At the PBEsol level, Pb4CdTe2Se3 [Cm] shows a cell parameter a of 7.537 angstrom, a cell length b of 4.359 angstrom, a c lattice constant of 17.85 angstrom, a calculated density of 8.198 g/cm3, an average nearest-neighbor distance of 3.020 angstrom and an average nearest-neighbor distance around Te (CN = 6) of 3.146 angstrom. According to r2SCAN, InSc$_3$Y$_4$N$_8$ [R3m, No. 160] has a cell parameter a of 3.347 angstrom and a c lattice constant of 65.08 angstrom. At the r2SCAN level, Te replacing Se in Ga$_2$SSe$_2$ [Imm2, No. 44] (1-in-18 replacement) shows a cell parameter a of 3.852 angstrom, a cell length b of 11.43 angstrom, a c lattice constant of 5.589 angstrom, a ⟨d$_{NN}$⟩ (dopant site, 3-fold coordination) of 2.613 angstrom and a relative change in volume per atom of 1.196 %. According to r2SCAN, As replacing S (site 1 of 5) in Zn$_5$Cd$_2$S$_5$Te$_2$ [R3m, No. 160] (1-in-15 replacement) has a cell parameter a of 4.047 angstrom, a c lattice constant of 70.38 angstrom, a ⟨d$_{NN}$⟩ (dopant site, 4-fold coordination) of 2.409 angstrom and a relative change in volume per atom of 0.263 %. At the r2SCAN level, GeSiO$_4$ [Pc, No. 7] shows a cell parameter a of 5.106 angstrom, a cell length b of 7.051 angstrom, a c lattice constant of 5.141 angstrom, a calculated density of 2.959 g/cm3, an average nearest-neighbor distance of 1.658 angstrom and a conventional-cell β of 92.78 °. At the r2SCAN level, Pd replacing Si in orthorhombic platinum monosilicide (1-in-16 replacement) shows a cell parameter a of 5.624 angstrom, a cell length b of 3.540 angstrom, a c lattice constant of 6.062 angstrom, a ⟨d$_{NN}$⟩ (dopant site, 8-fold coordination) of 2.676 angstrom and a relative change in volume per atom of 0.076 %. At the r2SCAN level, Al replacing In in InTi$_2$N [R$\bar{3}$m, No. 166] (1-in-7 replacement) shows a cell parameter a of 3.052 angstrom, a c lattice constant of 21.09 angstrom, a ⟨d$_{NN}$⟩ (dopant site, 12-fold coordination) of 2.981 angstrom and a relative change in volume per atom of -1.251 %. At the r2SCAN level, Sn replacing In (7-fold site) in In$_7$Au$_2$Sr$_3$ [C2/m, No. 12] (1-in-21 replacement) shows a cell parameter a of 10.84 angstrom, a cell length b of 6.225 angstrom, a c lattice constant of 10.18 angstrom, a ⟨d$_{NN}$⟩ (dopant site, 7-fold coordination) of 3.088 angstrom and a relative change in volume per atom of 0.110 %. At the PBEsol level, Mn replacing Co in CoIr$_2$ [C2/m, No. 12] (with 16.7% manganese) shows a cell parameter a of 9.621 angstrom, a cell length b of 2.680 angstrom, a c lattice constant of 6.229 angstrom, a ⟨d$_{NN}$⟩ (dopant site, 12-fold coordination) of 2.621 angstrom and a relative change in volume per atom of 0.052 %. According to r2SCAN, Ge replacing Si in Mg$_3$Si$_2$ [P4/mbm, No. 127] (1-in-16 replacement) has a cell parameter a of 6.891 angstrom, a c lattice constant of 4.019 angstrom, a mean separation between the doped site and its nearest neighbour (NN) of 2.388 angstrom and a relative change in volume per atom of 0.251 %. According to r2SCAN, Ga4PAsSb2 [Amm2] has a cell parameter a of 4.134 angstrom, a cell length b of 8.265 angstrom and a c lattice constant of 11.71 angstrom. At the r2SCAN level, Cd substituting for In (site 1 of 2) in CrAu12In3 [P4/mmm] (1 in 6) shows a cell parameter a of 4.139 angstrom, a c lattice constant of 16.83 angstrom, a ⟨d$_{NN}$⟩ (dopant site, 12-fold coordination) of 2.952 angstrom and a relative change in volume per atom of -0.241 %. According to r2SCAN, NbTiGe [P$\bar{6}$2m, No. 189] has a cell parameter a of 6.889 angstrom and a c lattice constant of 3.602 angstrom. At the PBEsol level, Hf replacing vanadium (site 2 of 4) in V$_3$S$_5$ [P$\bar{1}$, No. 2] (1-in-12 replacement) shows a cell parameter a of 5.616 angstrom, a cell length b of 6.624 angstrom, a c lattice constant of 7.886 angstrom, a ⟨d$_{NN}$⟩ (dopant site, 6-fold coordination) of 2.464 angstrom and a relative change in volume per atom of 2.469 %. According to r2SCAN, Sc$_7$YN$_8$ [P4/mmm, No. 123] has a cell parameter a of 3.228 angstrom and a c lattice constant of 18.18 angstrom. At the r2SCAN level, AlPdSrBa [R3m, No. 160] shows a cell parameter a of 4.436 angstrom and a c lattice constant of 26.01 angstrom.